Calculated properties

1. gaseous SiCl2(NCMe), name: (acetonitrile)dichlorosilicon: CCSD(T)//ωB97X-D3(BJ) (remark: not checked against measurements) vertical ionisation energy (VIE) 8.33 eV, adiabatic IP 7.44 eV, EA_ad (anion is a loosely bound fragment complex) 1.28 eV, anion VDE (anion is a weakly bound complex of fragments) 1.91 eV